Simulation summary

Cu2AuIn2 (P3m1), -2% biaxial strain in the (10-10) plane by PET-OMAD-S (machine-learned potential) => average volume per atom 17 A^3/atom